Relaxed structures from a DFT study of Gd on Al's site in Al8SbAs7 (F-43m)

They can include metastable forms and reference structures, such as a clean host or a free molecule. Learned potentials proposed many of the starting structures, and made any amorphous part.

A periodic cell (Al31As28GdSb4), relaxed in r2SCAN:
64
Lattice="0 11.485 0 -11.485 0 0 0 0 11.485" pbc="T T T"
As -2.813 8.672 0.005
Sb -11.306 0.179 0.151
Al -4.328 1.409 1.41
Al -7.173 4.313 1.386
Al -1.524 4.359 1.418
Al -10.077 7.158 1.41
Al -7.126 9.961 1.418
Al -4.197 7.288 1.486
Al -1.409 10.077 1.471
Gd -9.602 1.884 1.904
As -5.79 2.84 2.833
As -8.645 5.695 2.832
As -2.921 5.762 2.875
As -5.724 8.565 2.875
As -0.004 8.598 2.861
As -2.888 11.482 2.862
As -0.296 3.035 3.04
As -8.45 11.189 3.04
Al -1.515 7.24 4.242
Al -4.246 9.971 4.242
Al -7.177 1.399 4.305
Al -10.087 4.308 4.305
Al -4.35 4.29 4.295
Al -7.195 7.135 4.295
Al -1.529 1.418 4.367
Al -10.068 9.957 4.366
As -8.653 2.833 5.693
As -5.76 5.725 5.726
As -0.02 11.465 5.727
As -2.925 2.873 5.764
Sb -0.029 5.812 5.811
As -8.612 8.561 5.764
As -2.872 8.614 5.756
Sb -5.673 11.457 5.811
Al -7.195 4.29 7.136
Al -10.078 1.407 7.162
Al -1.518 4.241 7.234
Al -4.322 7.164 7.163
Al -7.244 9.968 7.234
Al -1.432 10.053 7.196
Al -4.203 1.489 7.291
Al -9.996 7.282 7.291
As -5.73 2.875 8.568
As -0.005 2.868 8.592
As -8.611 5.755 8.568
As -2.872 5.759 8.61
As -5.726 8.613 8.61
As -8.618 11.48 8.592
As -2.818 0.005 8.666
As -11.481 8.667 8.666
Al -7.129 1.42 9.97
Al -4.249 4.24 9.964
Al -10.066 4.356 9.97
Al -7.245 7.237 9.964
Al -1.42 1.483 10.064
Al -1.433 7.194 10.055
Al -10.003 10.065 10.064
Al -4.291 10.052 10.055
As -8.452 3.033 11.201
Sb -5.668 5.817 11.444
As -2.893 2.863 11.476
As -0.022 5.727 11.466
As -8.623 8.592 11.476
As -5.758 11.463 11.466

A periodic cell (Al31As28GdSb4, charge +2), relaxed in r2SCAN with forces of up to 0.17 eV/Å left:
64
Lattice="0 11.485 0 -11.485 0 0 0 0 11.485" pbc="T T T"
As -2.787 8.698 0.002
Sb -11.251 0.233 0.204
Al -7.132 4.354 1.312
Al -4.347 1.388 1.396
Al -1.549 4.37 1.398
Al -10.096 7.139 1.397
Al -7.116 9.936 1.398
Al -4.181 7.304 1.484
Al -1.394 10.091 1.511
Gd -9.197 2.29 2.313
As -5.827 2.827 2.81
As -8.658 5.658 2.811
As -0.286 2.937 2.949
As -2.936 5.749 2.878
As -5.736 8.55 2.878
As -0.008 8.572 2.863
As -8.549 11.199 2.949
As -2.912 11.479 2.863
Al -1.55 7.253 4.232
Al -4.231 9.936 4.232
Al -4.377 4.291 4.285
Al -7.194 7.11 4.284
Al -7.114 1.368 4.355
Al -1.546 1.385 4.373
Al -10.117 4.372 4.355
Al -10.101 9.938 4.372
As -8.67 2.816 5.651
As -2.938 2.875 5.74
As -5.766 5.72 5.72
As -8.61 8.547 5.74
As -0.036 11.448 5.723
Sb -0.097 5.835 5.83
As -2.875 8.611 5.772
Sb -5.651 11.388 5.83
Al -10.097 1.388 7.142
Al -7.195 4.29 7.112
Al -1.551 4.23 7.237
Al -4.328 7.157 7.156
Al -7.255 9.934 7.238
Al -1.433 10.053 7.204
Al -4.194 1.506 7.302
Al -9.979 7.292 7.302
As -5.757 2.872 8.56
As -0.009 2.869 8.56
As -8.613 5.728 8.559
As -2.875 5.769 8.604
As -5.717 8.61 8.604
As -8.616 11.477 8.559
As -2.803 0.006 8.691
As -11.48 8.683 8.691
Al -4.248 4.241 9.933
Al -7.245 7.236 9.932
Al -7.132 1.389 9.954
Al -10.096 4.354 9.954
Al -1.408 1.553 10.085
Al -1.435 7.193 10.059
Al -4.292 10.05 10.059
Al -9.933 10.078 10.084
As -8.561 2.924 11.218
Sb -5.639 5.846 11.39
As -2.93 2.869 11.477
As -0.036 5.715 11.457
As -8.616 8.555 11.476
As -5.771 11.449 11.456

A periodic cell (Al31As28GdSb4, charge -2), relaxed in r2SCAN with forces of up to 0.17 eV/Å left:
64
Lattice="0 11.485 0 -11.485 0 0 0 0 11.485" pbc="T T T"
Sb -5.762 5.723 0.026
Sb -11.439 0.047 0.053
Al -4.292 1.436 1.437
Al -1.518 4.365 1.438
Al -10.049 7.194 1.437
Al -7.12 9.968 1.438
Al -7.287 4.198 1.525
Al -4.243 7.243 1.482
Al -1.479 10.006 1.491
Gd -9.725 1.76 1.764
As -2.878 0 2.872
As -5.704 2.857 2.866
As -8.628 5.781 2.866
As -2.906 5.785 2.879
As -5.7 8.579 2.879
As -0.001 8.608 2.872
As -0.287 3.051 3.037
As -8.435 11.198 3.036
Al -7.268 1.522 4.232
Al -9.963 4.218 4.231
Al -4.301 4.29 4.3
Al -7.195 7.184 4.3
Al -1.499 7.24 4.253
Al -4.246 9.987 4.253
Al -1.523 1.444 4.356
Al -10.042 9.963 4.356
Sb -5.737 0.028 5.75
As 0.001 0.001 5.73
Sb -11.457 5.748 5.75
As -5.758 5.727 5.735
As -8.606 2.879 5.787
As -2.908 2.881 5.777
As -8.605 8.577 5.777
As -2.867 8.619 5.756
Al -10.045 1.44 7.189
Al -7.191 4.295 7.218
Al -1.507 4.253 7.24
Al -4.316 7.17 7.172
Al -7.233 9.978 7.24
Al -1.434 10.052 7.19
Al -4.22 1.493 7.266
Al -9.993 7.266 7.266
As -2.841 0 8.631
As -5.69 2.879 8.584
As -0.003 2.878 8.598
As -8.607 5.795 8.584
As -2.872 5.765 8.617
As -5.72 8.613 8.617
As -0.001 8.645 8.631
As -8.608 11.483 8.598
Al -7.129 1.44 9.956
Al -1.462 1.494 10.016
Al -4.244 4.249 9.988
Al -10.045 4.356 9.957
Al -7.236 7.241 9.988
Al -1.437 7.196 10.049
Al -9.991 10.023 10.016
Al -4.29 10.048 10.049
As -8.46 3.025 11.175
As -2.871 2.879 11.479
As -0.002 5.744 11.475
As -8.606 8.615 11.479
As -2.864 8.622 11.479
As -5.741 11.484 11.474

A periodic cell (Al31As28GdSb4, charge -2, atomic moments summing to 0.4 μB), relaxed in r2SCAN with forces of up to 0.21 eV/Å left:
64
Lattice="0 11.485 0 -11.485 0 0 0 0 11.485" pbc="T T T"
Sb -11.397 0.089 0.071
Al -4.317 1.416 1.408
Al -7.235 4.252 1.437
Al -1.531 4.351 1.416
Al -10.07 7.169 1.408
Al -7.135 9.955 1.416
Al -4.228 7.258 1.479
Al -1.459 10.027 1.467
Gd -9.671 1.815 1.804
As -5.761 2.84 2.837
As -8.646 5.725 2.837
As -2.925 5.759 2.875
As -5.727 8.562 2.875
As -0.011 8.593 2.858
As -2.893 11.475 2.858
As -0.302 3.026 3.033
As -8.461 11.184 3.033
Al -1.518 7.228 4.244
Al -4.258 9.969 4.244
Al -7.242 1.449 4.259
Al -10.037 4.244 4.259
Al -4.344 4.276 4.301
Al -7.21 7.142 4.301
Al -1.541 1.416 4.371
Al -10.07 9.945 4.371
As -8.638 2.848 5.731
As -5.772 5.715 5.729
As -2.879 8.607 5.745
As -0.016 11.47 5.725
Sb -5.712 0 5.764
As -2.926 2.875 5.767
Sb -0.002 5.775 5.764
As -8.611 8.56 5.767
Al -4.331 7.155 7.147
Al -10.071 1.415 7.161
Al -1.519 4.244 7.214
Al -7.21 4.276 7.168
Al -7.242 9.967 7.214
Al -1.447 10.039 7.169
Al -4.22 1.479 7.266
Al -10.007 7.266 7.266
As -5.718 2.865 8.568
As -0.016 2.869 8.582
As -8.621 5.768 8.568
As -2.876 5.759 8.599
As -5.727 8.61 8.599
As -0.015 8.646 8.636
As -8.616 11.47 8.582
As -2.84 11.471 8.636
Al -7.138 1.414 9.965
Al -1.461 1.48 10.028
Al -4.255 4.24 9.967
Al -10.072 4.348 9.964
Al -7.245 7.231 9.967
Al -10.007 10.026 10.027
Al -1.444 7.182 10.056
Al -4.304 10.041 10.056
As -8.451 3.035 11.172
As -2.888 2.869 11.466
As -0.017 5.728 11.47
Sb -5.717 5.768 11.469
As -8.617 8.598 11.466
As -2.846 8.64 11.478
As -5.758 11.469 11.47

A periodic cell (Al31As28GdSb4, charge -1, atomic moments summing to 0.3 μB), relaxed in r2SCAN with forces of up to 0.14 eV/Å left:
64
Lattice="0 11.485 0 -11.485 0 0 0 0 11.485" pbc="T T T"
Sb -5.718 5.767 0
As -2.839 8.647 0.003
Sb -11.392 0.094 0.086
Al -4.304 1.426 1.426
Al -1.516 4.367 1.434
Al -10.059 7.182 1.426
Al -7.119 9.97 1.435
Al -7.23 4.255 1.466
Al -4.221 7.265 1.484
Al -1.448 10.037 1.488
Gd -9.681 1.805 1.812
As -2.879 0.002 2.873
As -5.736 2.853 2.854
As -8.632 5.75 2.854
As -2.91 5.78 2.88
As -11.483 8.606 2.873
As -5.706 8.576 2.881
As -0.286 3.049 3.043
As -8.437 11.2 3.043
Al -7.222 1.472 4.27
Al -10.013 4.263 4.269
Al -4.319 4.295 4.302
Al -7.191 7.167 4.302
Al -1.502 7.242 4.253
Al -4.243 9.983 4.253
Al -1.52 1.437 4.365
Al -10.049 9.966 4.365
As -5.759 5.727 5.734
As -0.006 11.48 5.732
Sb -5.706 0.008 5.777
As -8.621 2.865 5.751
As -2.911 2.882 5.777
Sb -11.477 5.78 5.777
As -8.604 8.575 5.777
As -2.867 8.619 5.76
Al -10.057 1.429 7.178
Al -7.189 4.297 7.19
Al -1.506 4.255 7.239
Al -4.318 7.167 7.168
Al -7.231 9.979 7.239
Al -1.429 10.056 7.195
Al -4.211 1.492 7.277
Al -9.993 7.275 7.277
As -8.607 0.001 8.598
As -2.83 0.005 8.648
As -5.7 2.879 8.581
As 0 2.879 8.598
As -8.606 5.786 8.581
As -2.869 5.766 8.616
As -5.72 8.617 8.616
As -11.481 8.655 8.648
Al -7.123 1.435 9.966
Al -1.444 1.494 10.036
Al -4.242 4.25 9.982
Al -10.051 4.363 9.966
Al -7.235 7.244 9.982
Al -9.991 10.041 10.036
Al -1.431 7.197 10.056
Al -4.289 10.055 10.056
As -8.449 3.037 11.186
As -2.877 2.877 11.482
As -0.008 5.739 11.475
As -8.608 8.61 11.482
As -5.747 11.477 11.475

A periodic cell (Al31As28GdSb4, charge +1, atomic moments summing to 0.6 μB), relaxed in r2SCAN with forces of up to 0.25 eV/Å left:
64
Lattice="0 11.485 0 -11.485 0 0 0 0 11.485" pbc="T T T"
Sb -11.285 0.2 0.231
Al -4.329 1.405 1.402
Al -7.176 4.309 1.376
Al -1.535 4.382 1.372
Al -10.08 7.157 1.402
Al -7.103 9.95 1.372
Al -4.192 7.294 1.476
Al -1.42 10.065 1.479
Gd -9.561 1.925 2.046
As -5.787 2.839 2.823
As -8.646 5.698 2.823
As -2.896 0 2.858
As -2.925 5.755 2.876
As -5.73 8.56 2.876
As -0.001 8.59 2.859
As -0.334 3.105 3.064
As -8.381 11.151 3.064
Al -1.523 7.241 4.226
Al -4.244 9.963 4.226
Al -7.134 1.403 4.316
Al -4.359 4.289 4.289
Al -10.082 4.352 4.316
Al -7.197 7.126 4.289
Al -1.537 1.41 4.362
Al -10.075 9.948 4.362
As -8.653 2.832 5.676
As -5.759 5.727 5.719
As -0.017 11.468 5.711
As -2.935 2.873 5.758
Sb -0.062 5.828 5.837
As -8.612 8.55 5.758
As -2.874 8.611 5.757
Sb -5.658 11.424 5.836
Al -7.192 4.293 7.122
Al -10.079 1.407 7.153
Al -1.536 4.231 7.239
Al -4.326 7.159 7.156
Al -7.255 9.95 7.239
Al -1.431 10.055 7.178
Al -4.201 1.491 7.304
Al -9.995 7.285 7.303
As -8.619 -0.001 8.585
As -5.747 2.877 8.567
As -0.001 2.867 8.585
As -8.609 5.738 8.567
As -2.877 5.764 8.607
As -5.722 8.608 8.607
As -0.004 8.684 8.671
As -2.801 11.481 8.671
Al -4.256 4.242 9.946
Al -7.243 7.229 9.946
Al -7.139 1.42 9.976
Al -10.065 4.346 9.976
Al -1.438 7.197 10.046
Al -4.288 10.048 10.046
Al -1.402 1.48 10.058
Al -10.005 10.084 10.058
As -8.497 2.988 11.251
As -0.019 5.736 11.447
Sb -5.667 5.819 11.446
As -5.749 11.466 11.447
As -2.898 2.861 11.466
As -8.624 8.588 11.466
As -2.811 8.675 11.481

A periodic cell (Al31As28GdSb4), relaxed in r2SCAN with forces of up to 0.10 eV/Å left:
64
Lattice="0 11.485 0 -11.485 0 0 0 0 11.485" pbc="T T T"
As -5.749 0.032 0.021
As -2.86 2.839 0.036
As -11.453 5.736 0.02
As -8.645 8.624 0.038
Al -4.308 1.424 1.437
Al -1.427 4.309 1.429
Al -10.061 7.176 1.437
Al -7.175 10.058 1.431
Al -9.982 1.502 1.491
Al -7.229 4.254 1.477
Al -4.243 7.241 1.486
Al -1.489 9.993 1.488
As -2.857 0.025 2.849
As -5.741 2.849 2.836
As -8.635 5.743 2.836
As -11.459 8.626 2.85
As -0.001 2.874 2.865
As -2.864 5.74 2.86
As -5.742 8.62 2.86
As -8.611 11.484 2.866
Al -7.236 1.494 4.241
Al -9.988 4.248 4.24
Al -1.463 7.253 4.206
Al -4.228 10.021 4.205
Al -1.425 1.434 4.303
Al -4.308 4.266 4.251
Al -7.218 7.176 4.251
Al -10.049 10.058 4.304
As -5.893 5.591 5.561
As -2.755 8.728 5.635
As -11.465 0.019 5.728
As -8.642 2.841 5.736
As -2.868 2.873 5.727
Sb -0.001 5.747 5.73
As -8.61 8.616 5.728
Sb -5.735 11.481 5.731
Al -10.058 1.427 7.168
Al -4.244 1.496 7.229
Al -1.436 4.192 7.231
Al -7.219 4.265 7.15
Gd -4.361 7.129 7.227
Al -9.988 7.239 7.229
Al -7.291 10.047 7.232
Al -1.396 10.088 7.157
As -8.637 0.044 8.619
As -2.862 0.001 8.605
As -11.441 2.845 8.62
As -5.74 2.882 8.601
As -8.604 5.743 8.602
As -11.482 8.623 8.605
As -2.69 5.595 8.761
As -5.891 8.796 8.768
Al -7.168 1.446 10.047
Al -1.49 1.496 9.987
Al -4.224 4.196 10.03
Al -10.039 4.315 10.047
Al -7.29 7.259 10.032
Al -9.985 9.993 9.986
Al -1.374 7.178 10.094
Al -4.306 10.111 10.097
Sb -11.476 0.005 11.481
As -8.607 2.877 11.473
Sb -5.732 5.751 11.459
As -2.865 8.618 11.469

A periodic cell (Al31As28GdSb4), relaxed in r2SCAN with forces of up to 0.29 eV/Å left:
64
Lattice="0 11.485 0 -11.485 0 0 0 0 11.485" pbc="T T T"
As -5.752 0.024 0.022
As -2.868 2.823 0.039
As -11.465 5.728 0.013
As -8.669 8.618 0.044
Sb -0.003 11.482 0
Al -4.318 1.405 1.443
Al -1.433 4.298 1.425
Al -10.089 7.167 1.44
Al -7.185 10.051 1.427
Al -9.991 1.489 1.484
Al -7.234 4.25 1.463
Al -4.25 7.235 1.478
Al -1.492 9.985 1.496
As -5.751 2.837 2.825
As -8.655 5.731 2.818
As -0.015 2.854 2.862
As -2.877 5.729 2.854
As -5.756 8.606 2.855
As -0.003 8.606 2.871
As -8.625 11.471 2.866
As -2.878 11.477 2.863
Al -7.246 1.483 4.236
Al -10.005 4.236 4.231
Al -4.323 4.254 4.242
Al -7.235 7.156 4.235
Al -1.494 7.23 4.233
Al -4.252 9.99 4.231
Al -1.438 1.409 4.302
Al -10.064 10.043 4.307
As -5.927 5.56 5.537
Sb -5.746 -0.001 5.732
As -8.674 2.814 5.729
As -2.871 2.869 5.718
Sb -11.48 5.736 5.735
As -8.606 8.609 5.724
As -2.82 8.664 5.68
As -0.013 11.467 5.735
Al -7.244 4.238 7.13
Al -10.089 1.401 7.166
Al -4.247 1.488 7.222
Al -1.435 4.186 7.223
Al -9.992 7.236 7.223
Al -7.3 10.057 7.229
Al -1.436 10.051 7.163
Gd -4.441 7.081 7.288
As -8.656 0.038 8.617
As -2.871 0 8.614
As -11.447 2.842 8.615
As -5.746 2.873 8.592
As -8.599 5.745 8.592
As -0.005 8.61 8.605
As -2.682 5.572 8.764
As -5.921 8.811 8.772
Al -7.175 1.435 10.044
Al -1.488 1.492 9.99
Al -4.225 4.183 10.032
Al -10.041 4.314 10.042
Al -7.299 7.267 10.042
Al -10.002 9.99 9.989
Al -1.383 7.167 10.09
Al -4.319 10.103 10.092
As -8.615 2.869 11.465
Sb -5.733 5.748 11.452
As -2.867 8.618 11.467

A periodic cell (Al63As56GdSb8), relaxed in r2SCAN:
128
Lattice="-11.485 0 11.485 0 11.485 11.485 -11.485 11.485 0" pbc="T T T"
As -2.871 2.842 0.035
As -8.648 8.615 0.04
As -2.869 0.032 2.846
As -11.455 8.615 2.847
As -5.741 2.873 2.875
As -0.005 2.871 2.872
As -8.611 5.744 2.873
As -2.872 5.735 2.869
As -5.75 8.614 2.869
As -8.615 11.48 2.873
Al -4.311 4.31 4.312
Al -7.175 7.174 4.311
Al -10.052 10.055 4.309
Al -12.915 12.919 4.309
As -14.206 8.762 5.6
As -8.61 2.873 5.743
As -2.872 2.867 5.736
As -5.743 5.742 5.742
Sb -0.005 5.742 5.74
As -8.617 8.613 5.735
As -2.872 8.613 5.747
As -11.461 11.509 5.74
Sb -5.743 11.481 5.74
As -8.641 14.329 5.748
Al -7.174 4.31 7.174
Al -9.991 7.233 7.234
Al -4.312 7.174 7.174
Al -7.239 9.988 7.236
Al -12.874 10.095 7.168
Al -10.055 12.915 7.182
Al -15.737 12.978 7.236
Al -12.983 15.731 7.236
As -8.648 0.038 8.62
As -11.452 2.842 8.618
As -5.751 2.868 8.614
As -8.616 5.734 8.614
As -2.872 5.747 8.614
As -11.49 8.611 8.612
As -5.739 8.614 8.614
As -0.005 8.615 8.616
As -14.359 11.478 8.613
As -8.613 11.487 8.616
As -2.87 11.48 8.616
As -11.484 14.357 8.616
As -5.747 14.354 8.613
As -8.616 17.223 8.614
As -14.204 5.597 8.764
As -17.385 8.776 8.776
Al -7.239 7.236 9.989
Al -9.991 9.988 9.989
Al -12.98 12.978 9.99
Al -15.734 15.731 9.988
Al -10.051 4.307 10.057
Al -12.873 7.166 10.098
Al -15.806 10.101 10.102
Al -4.31 10.052 10.053
Al -18.663 12.921 10.058
Al -7.174 12.914 10.053
Al -10.056 15.794 10.053
Al -12.918 18.659 10.053
As -8.616 2.871 11.483
As -11.46 5.738 11.512
Sb -5.745 5.74 11.482
As -14.358 8.614 11.479
As -8.612 8.616 11.488
As -2.871 8.613 11.483
As -17.233 11.514 11.516
Sb -11.482 11.486 11.484
As -5.746 11.481 11.483
Sb -0.003 11.483 11.487
As -14.354 14.357 11.487
As -8.614 14.356 11.479
As -11.488 17.224 11.482
Al -12.915 4.306 12.921
Al -10.053 7.182 12.916
Al -18.664 10.055 12.921
Al -7.175 10.052 12.916
Al -15.789 12.919 12.918
Al -4.322 12.914 12.919
Al -12.917 15.794 12.915
Al -10.058 18.649 12.921
Al -15.735 7.236 12.979
Al -12.978 9.991 12.977
Al -21.478 12.977 12.98
Al -9.989 12.98 12.98
Al -18.724 15.731 12.977
Al -7.235 15.733 12.977
Al -15.735 18.719 12.977
Al -12.98 21.475 12.981
As -8.641 5.743 14.331
As -17.226 14.33 14.332
As -11.482 8.616 14.357
As -5.748 8.612 14.356
As -14.353 11.488 14.356
As -8.613 11.479 14.357
As -11.49 14.355 14.356
As -14.357 17.22 14.355
Al -12.982 7.238 15.73
Al -15.732 9.988 15.73
Al -18.725 12.976 15.734
Al -7.234 12.975 15.735
Al -21.48 15.73 15.734
Al -9.992 15.734 15.734
Al -12.938 18.726 15.688
Al -15.725 21.516 15.688
Al -10.054 10.053 15.795
Al -12.917 12.914 15.795
Al -15.805 15.753 15.754
Al -18.703 18.649 15.754
As -17.377 17.077 17.08
As -8.614 8.614 17.224
As -11.487 11.482 17.224
As -14.356 14.355 17.221
Sb -11.492 17.226 17.229
Sb -17.227 22.96 17.229
Al -10.054 12.919 18.648
Al -12.917 10.053 18.659
Al -15.733 12.975 18.72
Al -12.936 15.684 18.73
Al -18.702 15.753 18.652
Al -21.479 18.722 18.721
Gd -15.801 18.662 18.672
Al -18.776 21.525 18.733
Al -12.978 12.977 21.479
Al -15.724 15.686 21.519
Al -18.775 18.732 21.524
Al -21.479 21.477 21.479
Sb -17.227 17.23 22.963

A periodic cell (Al31As28GdSb4), relaxed in HSE06 with forces of up to 0.12 eV/Å left:
64
Lattice="0 11.485 0 -11.485 0 0 0 0 11.485" pbc="T T T"
As -5.748 0.036 0.023
As -2.857 2.838 0.038
As -11.449 5.734 0.022
As -8.647 8.627 0.039
Al -4.307 1.426 1.436
Al -1.425 4.31 1.429
Al -10.059 7.176 1.436
Al -7.173 10.059 1.429
Al -9.984 1.499 1.489
Al -7.23 4.253 1.478
Al -4.242 7.242 1.484
Al -1.489 9.994 1.489
As -2.858 0.028 2.846
As -5.74 2.848 2.835
As -8.636 5.744 2.833
As -11.456 8.626 2.847
As -0.002 2.872 2.864
As -2.865 5.74 2.86
As -5.744 8.619 2.86
As -8.611 11.481 2.865
Al -7.237 1.494 4.239
Al -9.989 4.247 4.238
Al -4.311 4.263 4.249
Al -7.22 7.173 4.248
Al -1.456 7.25 4.202
Al -4.232 10.028 4.202
Al -1.426 1.433 4.302
Al -10.051 10.057 4.303
As -5.91 5.574 5.55
As -2.737 8.746 5.615
As -11.463 0.022 5.726
Sb -5.737 0.002 5.732
As -8.643 2.84 5.734
As -2.866 2.874 5.726
Sb -11.482 5.746 5.733
As -8.609 8.618 5.726
Al -10.058 1.427 7.168
Al -4.242 1.496 7.23
Al -1.433 4.192 7.232
Al -7.223 4.26 7.151
Gd -4.354 7.131 7.222
Al -9.988 7.242 7.229
Al -7.292 10.052 7.233
Al -1.39 10.094 7.157
As -8.64 0.044 8.618
As -2.863 -0.001 8.608
As -11.441 2.845 8.618
As -5.741 2.879 8.603
As -8.605 5.743 8.603
As 0.001 8.621 8.608
As -2.676 5.58 8.779
As -5.907 8.807 8.781
Al -7.17 1.443 10.048
Al -1.489 1.496 9.988
Al -4.225 4.191 10.037
Al -10.04 4.313 10.047
Al -7.293 7.258 10.039
Al -9.987 9.995 9.988
Al -1.369 7.173 10.1
Al -4.312 10.115 10.1
Sb -11.48 0.004 11.48
As -8.607 2.877 11.471
Sb -5.733 5.751 11.464
As -2.864 8.621 11.466

A periodic cell (Al31As28GdSb4), relaxed in DD-RSH-CAM:
64
Lattice="0 11.485 0 -11.485 0 0 0 0 11.485" pbc="T T T"
As -5.747 0.034 0.022
As -2.86 2.839 0.036
As -11.45 5.737 0.022
As -8.646 8.624 0.037
Al -4.308 1.426 1.436
Al -1.426 4.31 1.429
Al -10.059 7.176 1.436
Al -7.173 10.058 1.429
Al -9.986 1.497 1.487
Al -7.227 4.257 1.475
Al -4.245 7.239 1.483
Al -1.489 9.995 1.487
As -2.859 0.026 2.847
As -5.74 2.849 2.835
As -8.635 5.744 2.834
As -11.458 8.624 2.847
As -0.001 2.873 2.866
As -2.864 5.742 2.861
As -5.742 8.619 2.861
As -8.61 11.483 2.866
Al -7.232 1.492 4.243
Al -9.991 4.251 4.243
Al -1.456 7.25 4.207
Al -4.233 10.027 4.206
Al -1.427 1.433 4.303
Al -4.311 4.266 4.251
Al -7.218 7.173 4.251
Al -10.051 10.056 4.304
As -5.905 5.579 5.554
As -2.741 8.743 5.619
As -11.464 0.02 5.728
As -8.642 2.841 5.735
As -2.867 2.876 5.728
Sb 0 5.748 5.733
As -8.608 8.617 5.728
Sb -5.736 11.483 5.733
Al -10.058 1.426 7.167
Al -4.246 1.494 7.227
Al -1.432 4.196 7.231
Al -7.221 4.263 7.15
Gd -4.356 7.13 7.224
Al -9.99 7.238 7.227
Al -7.288 10.052 7.231
Al -1.393 10.091 7.157
As -8.64 0.043 8.616
As -2.864 0.001 8.606
As -11.442 2.844 8.616
As -5.739 2.88 8.602
As -8.604 5.744 8.603
As -11.483 8.62 8.606
As -2.68 5.582 8.775
As -5.903 8.805 8.777
Al -7.169 1.443 10.047
Al -1.488 1.495 9.989
Al -4.227 4.196 10.037
Al -10.042 4.314 10.047
Al -7.289 7.257 10.038
Al -9.989 9.996 9.989
Al -1.371 7.174 10.097
Al -4.31 10.113 10.098
Sb -11.48 0.003 11.48
As -8.606 2.877 11.471
Sb -5.731 5.752 11.461
As -2.865 8.619 11.467
